## SrZnBiF in P4/nmm, Sn substituting for Bi, 1 in 8
r2SCAN+rVV10+SOC results
substitution energy: 0.0 eV

## HfZrTaSi6 in P2, Nb substituting for Ta, 1 in 4
GGA-PBEsol results
substitution energy: -0.2 eV